Computed values

monoclinic Sr2Co(CO3)F5 [P21/c, no. 14] by r2SCAN+U => principal EFG component Vzz at the Co site -1.86 ×10²¹ V/m², asymmetry parameter of the electric field gradient at Co 0.27, Co NQCC (absolute value) 18.9 MHz, max. NQR freq. (Co) 4.01 MHz, principal EFG component Vzz at the C site 2.94 ×10²¹ V/m², asymmetry parameter of the electric field gradient at C 0.15
orthorhombic CuInZrSe3 [Cmcm, no. 63] by r2SCAN => principal EFG component Vzz at the Cu site 0.82 ×10²¹ V/m², asymmetry parameter of the electric field gradient at Cu 0.27, Cu NQCC (absolute value) 4.36 MHz, max. NQR freq. (Cu) 2.21 MHz, principal EFG component Vzz at the In site 1.28 ×10²¹ V/m², asymmetry parameter of the electric field gradient at In 0.94